1. bare, unpassivated (110) RuAl, surface Ru atom (bonded to 6 Al and 4 Ru, and to O of the adsorbate; level with the adsorbate-free surface's top heavy atom; one of 4 alike) beside reacted H2O2 (split into 2 × OH (on Al and Ru)), coverage = 1.00/nm2: PBEsol ΔSCF on r2SCAN+rVV10 geometries (remark: its lab check passed, but had no case like this; other products may be lower) Ru 3d5/2 BE shift from the substrate signal -0.02 eV